| Formula | Space group | Theory | Formation energy [eV/atom] |
|---|---|---|---|
| CuCd2GaTe4 | I-4 | r2SCAN | -0.4 |
| Cs8Hg7TiH8F48 | Cm | r2SCAN | -1.9 |
| orthorhombic CoTeO3 | Pnma | r2SCAN | -1.1 |
| BaCa2In6O12 | P-6 | HSE06 | -2.0 |